| Formula | Space group | Method | Mean atomic volume [Å^3/atom] |
|---|---|---|---|
| KCs3Si4As4Te4 | P-43m | r2SCAN meta-GGA | 48.9 |